Simulation summary

An Al-vacancy complex (Al(Si)–V(Si)) in silicon (charge -1, spin 1, about D3d symmetry, nucleus: Si with 4 Si at 2.36 to 2.39 Å, 4.0 Å from the atom with the most spin, mean of 6 alike) was studied in DD-PBE0 on HSE06 geometries (remark: the ground state is unsure; the isotropic part lacks core polarization), where its isotropic ²⁹Si hyperfine coupling a equals -3.12 MHz and its axial ²⁹Si hyperfine coupling b (A∥ = a + 2b) equals -0.87 MHz. Within DD-PBE0 on HSE06 geometries, the F–O complex (F(i)–O(i)) in 4H-silicon carbide (4H polytype, charge 0, spin 1/2, about Cs symmetry, nucleus: Si with 1 O at 1.76 Å and 4 C at 1.83 to 2.22 Å, 2.22 Å from the atom with the most spin) (remark: this charge is never the stable one; the isotropic part lacks core polarization) is found to have an isotropic ²⁹Si hyperfine coupling a of 19.5 MHz and an axial ²⁹Si hyperfine coupling b (A∥ = a + 2b) of -1.80 MHz. F on O's site next to a vacancy of Si in Si2N2O (Cmc21) (charge -2, spin 1/2, about C1 symmetry, nucleus: Si with 1 O at 1.63 Å and 3 N at 1.68 to 1.76 Å, 1.68 Å from the atom with the most spin, mean of 2 alike) was studied in r²SCAN on HSE06 geometries (remark: the isotropic part lacks core polarization), where its isotropic ²⁹Si hyperfine coupling a equals 32.3 MHz and its axial ²⁹Si hyperfine coupling b (A∥ = a + 2b) equals -2.18 MHz. The Si–vacancy complex (Si(N)–V(N)) in beta-silicon nitride (charge -3, spin 1/2, on the N site with 3 Si at a mean 1.74 Å and the N site with 3 Si at a mean 1.74 Å, about C1 symmetry, nucleus: Si with 2 N at 1.79 to 1.83 Å and 2 Si at 2.18 to 2.34 Å, 2.34 Å from the atom with the most spin) was studied in r²SCAN on HSE06 geometries (remark: the isotropic part lacks core polarization), where its isotropic ²⁹Si hyperfine coupling a equals -81.1 MHz and its axial ²⁹Si hyperfine coupling b (A∥ = a + 2b) equals -13.3 MHz. Within r²SCAN on HSE06 geometries, substitutional Au on the Si site in alpha-quartz silica (#154) (charge -2, spin 1/2, about C1 symmetry, nucleus: Si with 4 O at 1.56 to 1.65 Å, 3.35 Å from the atom with the most spin) (remark: the isotropic part lacks core polarization) is found to have an isotropic ²⁹Si hyperfine coupling a of -5.97 MHz and an axial ²⁹Si hyperfine coupling b (A∥ = a + 2b) of -2.15 MHz.